When Ni3Ga2Al (P-3m1) is calculated with r²SCAN, the formation energy per atom is -0.47 eV atom⁻¹.
When Mg2Cd2STe3 (Cm, No. 8) (-1.2% (001) biaxial strain) is calculated with r²SCAN, the atomic volume is 31.2 Å³/atom.
We ran WC on CuTiSn (P6_3mc, No. 186) (remark: doubtful: it includes the strain energy of another functional's geometry) and found that its formation energy per atom is -0.28 eV atom⁻¹.
When CsKSe (P4_2/mmc, No. 131) is calculated with HSE06, the ρ is 3.086 g/cm3, the average distance from each atom to its closest neighbor is 3.527 Å, the cell parameter a is 5.763 Å, the c is 8.132 Å and the average Se-site bond length (8 nearest neighbors) is 3.527 Å.